First-principles data

At the DFT-r2SCAN level, the (001) Co₄Mn₃Sn surface (I4/mmm) shows a work function φ of 4.17 eV.